Task: estimate the PET-MAD-S 1.6 (machine-learned potential) result for In5YN6 (P31m).
Answer: elastic stiffness constant C44 47.50 GPa, Poisson's ratio νH in the Hill approximation 0.336, vL (polycrystal) 5.482 km/s, speed of sound (shear waves, polycrystal) 2.724 km/s and elastic-constant Debye temperature TD 361.1 K

Task: estimate the MACE-MPA-0 (machine-learned potential) result for Li4WO4 (I4/m) (remark: doubtful: it relaxed to a cell whose proportions differ from the given one's by over 8%).
Answer: elastic stiffness constant C44 38.60 GPa, Poisson's ratio νH in the Hill approximation 0.263, vL (polycrystal) 5.551 km/s, speed of sound (shear waves, polycrystal) 3.150 km/s and elastic-constant Debye temperature TD 461.4 K

Task: estimate the MACE-MPA-0 (machine-learned potential) result for Br2ILi3 (#139).
Answer: elastic stiffness constant C44 17.60 GPa

Task: estimate the Stillinger-Weber (force field) result for Cd2SSe (P3m1).
Answer: elastic stiffness constant C44 33.44 GPa, Poisson's ratio νH in the Hill approximation 0.240, vL (polycrystal) 4.448 km/s, speed of sound (shear waves, polycrystal) 2.601 km/s and elastic-constant Debye temperature TD 289.1 K